First-principles data

We ran LDA on Hg3S2Te (space group C2) (P1 order with 27% unlike pairs) and found that its total energy minus that of the C2 configuration in which 27% of pairs are unlike is 0.000 meV atom⁻¹.